Simulation summary

## ZrF4 (I41/amd, #141), Bi_Zr, 1/8 substitution
AM05 results
M_tot per cell: 1 Bohr magnetons
largest local magnetic moment (spin contribution): 0.224 Bohr magnetons

## RbP2H3O6 (P-1, #2), Si_P (site 2 of 2), 1/4 substitution
r2SCAN meta-GGA results
M_tot per cell: 1 Bohr magnetons
largest local magnetic moment (spin contribution): 0.119 Bohr magnetons

## RhLiNa2H6 (P-3m1, #164), Ca_Na, 1/6 substitution
HSE06 hybrid DFT results
remark: doubtful
M_tot per cell: 0.250 Bohr magnetons
largest local magnetic moment (spin contribution): 0.022 Bohr magnetons

## Zr3GeO8 (I-42m, #121), Mo_Ge, 1/4 substitution
DFT-LDA results
remark: doubtful: the run may have ended in a false, metastable or unconverged electronic or spin state
M_tot per cell: 0.000 Bohr magnetons
largest local magnetic moment (spin contribution): 0.000 Bohr magnetons

## güggenite (Cu2MgO3), Cr_Cu, 1/16 substitution
HSE06 hybrid DFT results
remark: doubtful
M_tot per cell: 1.575 Bohr magnetons

## δ-AlLiO2, Hg_Al, 1/10 substitution
mBJ results
M_tot per cell: 1 Bohr magnetons
largest local magnetic moment (spin contribution): 0.247 Bohr magnetons

## B1 PbSe, Hf_Pb, 6.25% Hf-doped
r2SCAN-L results
remark: doubtful: the moment doesn't fit the electron count, so bands are partly filled on this k-mesh
M_tot per cell: 1 Bohr magnetons
largest local magnetic moment (spin contribution): 0.131 Bohr magnetons

## In3Ga2P5 (Imm2), neutral Ga-on-P antisite (site 1 of 3), 30-atom cell
DFT (PBEsol) results
remark: doubtful
M_tot per cell: 0.333 Bohr magnetons
largest local magnetic moment (spin contribution): 0.041 Bohr magnetons

## sodalite-type Al6Ca4O13, Sb_Ca, 1/8 substitution
r2SCAN meta-GGA results
M_tot per cell: 1 Bohr magnetons
largest local magnetic moment (spin contribution): 0.233 Bohr magnetons

## Al6Ni3Co2Ru (Pmm2, #25), neutral V_Ni (next to 8 Al, 2 Co, 3 Ni and 1 Ru), 24 atoms/cell
HSE06 hybrid DFT results
remark: doubtful
M_tot per cell: 3.217 Bohr magnetons
largest local magnetic moment (spin contribution): 1.202 Bohr magnetons

## TiPbO4 (I41md), neutral Ti vacancy, 24-atom cell
r2SCAN+rVV10 results
remark: doubtful: the cell's symmetry or starting geometry may have kept it from a lower structure
M_tot per cell: 4 Bohr magnetons

## AmCl3 (P63/m, #176), neutral Li_i, 24 atoms/cell
PBEsol+U results
M_tot per cell: 37 Bohr magnetons
largest local magnetic moment (spin contribution): 5.903 Bohr magnetons

## AlGa2N3 (P3m1, #156), C_N (site 2 of 6), 16.7% C-doped
DFT-LDA results
remark: doubtful
M_tot per cell: 0.210 Bohr magnetons
largest local magnetic moment (spin contribution): 0.062 Bohr magnetons

## Zn4HgS5 (I-4, #82), neutral V_Hg, 40 atoms/cell
r2SCAN meta-GGA results
remark: doubtful: the moment doesn't fit the electron count, so bands are partly filled on this k-mesh
M_tot per cell: 1.185 Bohr magnetons
largest local magnetic moment (spin contribution): 0.128 Bohr magnetons

## Al4AsSb3 (P3m1, #156), neutral V_Sb (site 2 of 3), 72 atoms/cell
DFT (PBEsol) results
remark: doubtful: the moment doesn't fit the electron count, so bands are partly filled on this k-mesh
M_tot per cell: 0.738 Bohr magnetons
largest local magnetic moment (spin contribution): 0.072 Bohr magnetons

## SC16 GaAs (Pa-3, #205), Fe_Ga, 1/16 substitution
mBJ results
M_tot per cell: 5 Bohr magnetons
largest local magnetic moment (spin contribution): 3.451 Bohr magnetons

## Al3PAs2 (I-4m2), neutral P interstitial, 30-atom cell
AM05 results
remark: doubtful
M_tot per cell: 0.402 Bohr magnetons
largest local magnetic moment (spin contribution): 0.049 Bohr magnetons

## CrRu2Co (P4/mmm), neutral Ru-on-Co antisite, 32-atom cell
DFT (PBEsol) results
remark: doubtful
M_tot per cell: 0.348 Bohr magnetons

## Mn3Cs2Se4 (Ibam, #72), neutral V_Mn (site 1 of 2), 36 atoms/cell
r2SCAN+rVV10 results
remark: not the ground state
M_tot per cell: 53 Bohr magnetons
largest local magnetic moment (spin contribution): 4.488 Bohr magnetons

## 6H-Ta2SrBa3O9, neutral V_Ba (12-fold site), 30 atoms/cell
DFT (PBEsol) results
M_tot per cell: 2 Bohr magnetons
largest local magnetic moment (spin contribution): 0.265 Bohr magnetons

## α-MoNiO4, W_Mo (site 1 of 2), 1/4 substitution
DFT (PBEsol) results
M_tot per cell: 8 Bohr magnetons
largest local magnetic moment (spin contribution): 1.532 Bohr magnetons

## Ag2Na4PSb (Amm2, #38), Si_Sb, 1/4 substitution
DFT-LDA results
remark: doubtful: the moment doesn't fit the electron count, so bands are partly filled on this k-mesh
M_tot per cell: 0.776 Bohr magnetons
largest local magnetic moment (spin contribution): 0.390 Bohr magnetons

## Al4CN2O (I-42m, #121), neutral V_N, 40 atoms/cell
DFT (PBEsol) results
remark: doubtful
M_tot per cell: 0.259 Bohr magnetons
largest local magnetic moment (spin contribution): 0.005 Bohr magnetons

## chalcopyrite MgSiAs2, Y_Mg, 1/16 substitution
optB88-vdW results
remark: doubtful: the moment doesn't fit the electron count, so bands are partly filled on this k-mesh
M_tot per cell: 0.500 Bohr magnetons
largest local magnetic moment (spin contribution): 0.220 Bohr magnetons

## Ca4Sb2S (I-42d, #122), neutral Ca_i, 28 atoms/cell
r2SCAN+D3(BJ)-ATM results
remark: doubtful: the moment doesn't fit the electron count, so bands are partly filled on this k-mesh
M_tot per cell: 0.778 Bohr magnetons
largest local magnetic moment (spin contribution): 0.169 Bohr magnetons

## La2W2O9 (P-1), Rh substituting for W (6-fold site), 1 in 4
r2SCAN+rVV10 results
M_tot per cell: 3 Bohr magnetons
largest local magnetic moment (spin contribution): 1.039 Bohr magnetons

## EuRbAsS3 (P21/c, #14), Na_Rb, 1/4 substitution
MS-PBEl results
M_tot per cell: 28 Bohr magnetons
largest local magnetic moment (spin contribution): 6.610 Bohr magnetons

## rock-salt YN (Fm-3m), Pt substituting for Y, 1 in 16
TASK results
remark: doubtful
M_tot per cell: 0.478 Bohr magnetons
largest local magnetic moment (spin contribution): 0.284 Bohr magnetons

## TaFeRa2O6 (Fm-3m, #225), neutral V_Ra, 40 atoms/cell
r2SCAN meta-GGA results
remark: not the ground state
M_tot per cell: 18 Bohr magnetons
largest local magnetic moment (spin contribution): 3.715 Bohr magnetons

## chalcopyrite AlCuSe2, Ir_Al, 1/10 substitution
HSEsol results
M_tot per cell: 2 Bohr magnetons
largest local magnetic moment (spin contribution): 1.052 Bohr magnetons

## LaMnGe (P4/nmm), neutral Mn-on-La antisite, 24-atom cell
HSE06 hybrid DFT results
M_tot per cell: 34.37 Bohr magnetons
largest local magnetic moment (spin contribution): 4.214 Bohr magnetons

## NiF4 (P-1, #2), O_F (3-fold site), 1/28 substitution
r2SCAN+rVV10 results
M_tot per cell: 15 Bohr magnetons
largest local magnetic moment (spin contribution): 1.822 Bohr magnetons